[TASK] O vacancy in the interfacial region between an amorphous Al₂O₃ film and the ZnO(112̄0) substrate, site with 2 Al and 1 Zn neighbors in amorphous Al₂O₃, 0.8 Å away from interface 2 (remark: one site in one model; a metastable level in HSE06; not converged with the cell's size; the same calculation in HSE06 missed its lab check): energy of the +1/0 transition level relative to the valence-band edge of ZnO = 1.37 eV